Calculations on the initial uptake of HfI4 after the inhibitor 3-hexyne (100 Pa; a layer with a one-molecule gap in each cell wherever it stays) on bare W(110) vs. amorphous Si$_3$N$_4$, NH$_2$ and NH densities 4.3 and 4.3 nm⁻² (precursor partial pressure 10 Pa) with transition-state theory on optB88-vdW//r2SCAN+rVV10 (no better than guessing on published processes) (remark: r2SCAN+rVV10 missed its lab check on sticking probabilities; first steps on ideal surfaces, not a film's selectivity; one patch of a glass that a learned potential made; the limits are for a further step that takes 1 s or no time; the slab has a lower form; this approach missed its lab check on selectivity; uptake on Si3N4 may be too high; uptake on W(110) may be too high) yield a lower limit of log10 of the uptake rate on W(110) over that on Si3N4 (350 °C) of -3.2 and a upper limit of log10 of the uptake rate on W(110) over that on Si3N4 (350 °C) of 0.0.